When Sb substituting for Si in alpha-quartz SiO2 in P3221 (16.7% Sb) is calculated with r2SCAN, the a is 4.939 Å, the c lattice constant is 5.742 Å, the average bond length at the dopant site (4 nearest neighbors) is 1.974 Å and the relative change in volume per atom is 6.522 %.